First-principles data

## methylated amorphous SiO2 as a model for SiOCH, with 2.8 Si–CH3 nm⁻² and 1.4 OH nm⁻², reaction [C2H3O2]* + Ru(EtCp)(NC4H4) → EtCp* + [C2H3O2]Ru(NC4H4) (Ru(EtCp)(NC4H4) = (ethylcyclopentadienyl)(pyrrolyl)ruthenium) at a full inhibitor layer of acetic acid (bound by AcOH + OH* → C2H3O2* + H2O; 0.7 per nm²), 1.45 nm² slab cell, gas phase at 10 Pa
transition-state theory on HSE06-D3(BJ)//r2SCAN+rVV10 results
remark: not checked against measurements; a higher saddle may lie on the way; from a constrained structure, not a true saddle; one patch of a glass that a learned potential made; the by-product is still bonded; the constraint may raise the top; the slab may have a lower form; with estimated vibrations
log10 of the net rate per site in s⁻¹ at 150 °C, ignoring competing reactions: -41.7
log10 of the net rate per site in s⁻¹ at 250 °C, ignoring competing reactions: -34.1
log10 of the net rate per site in s⁻¹ at 350 °C, ignoring competing reactions: -29.0

## β-Si3N4(0001) with 6.0 OH and 6.0 NH per nm², carrying the product of O-H* + Ru(tmm)(CO)3 → O-Ru(CO)3(tmm·H)*, reaction Ru(CO)3(tmm·H)* + H2 → Ru(CO)2(tmm·H)(H2)* + CO, 1.50 nm² slab cell, gas phase at 10 Pa
transition-state theory on HSE06-D3(BJ)//r2SCAN+rVV10 results
remark: not checked against measurements; a lower path may exist; the ligand could probably leave far faster unaided; the slab has a lower form
log10 of the net rate per site in s⁻¹ at 150 °C, ignoring competing reactions: -6.5
log10 of the net rate per site in s⁻¹ at 250 °C, ignoring competing reactions: -4.2
log10 of the net rate per site in s⁻¹ at 350 °C, ignoring competing reactions: -2.6
log10 of the net rate per site in s⁻¹ at 450 °C, ignoring competing reactions: -1.4

## amorphous Al2O3 with 7.2 OH per 100 Å² of surface, reaction O-H* + WF6 → O-WF5* + HF at a full inhibitor layer of bis(dimethylamino)dimethylsilane (bound by SiMe2(NMe2)2 + H* → SiC4H12N* + C2H7N; 1.8 per nm²), less one molecule per cell,, 1.11 nm² slab cell, gas phase at 10 Pa
transition-state theory on r2SCAN+rVV10 results
remark: not checked against measurements; one patch of a glass that a learned potential made; other bonds change too; the slab has a lower form; with estimated vibrations
log10 of the net rate per site in s⁻¹ at 250 °C, ignoring competing reactions: 2.4
log10 of the net rate per site in s⁻¹ at 400 °C, ignoring competing reactions: 1.7
log10 of the net rate per site in s⁻¹ at 550 °C, ignoring competing reactions: 1.3

## clean Ru(0001), reaction HfCl4 → HfCl3* + Cl* at a full inhibitor layer of methanesulfonic acid (bound by MeSO3H → CH3SO3* + ½ H2; 5.7 per nm²), 1.57 nm² slab cell, gas phase at 10 Pa
transition-state theory on optB88-vdW//r2SCAN+rVV10 results
remark: not checked against measurements; a product has no bond to the surface, and might desorb; from a constrained structure, not a true saddle; includes a rearrangement of the surface; the inhibitors move aside, over an unknown barrier; the product can fall back, so it assumes a further step that takes 1 s; the top may be a constrained point on the way into the layer; with estimated vibrations
log10 of the net rate per site in s⁻¹ at 150 °C, ignoring competing reactions: -7.8
log10 of the net rate per site in s⁻¹ at 250 °C, ignoring competing reactions: -6.3
log10 of the net rate per site in s⁻¹ at 350 °C, ignoring competing reactions: -6.0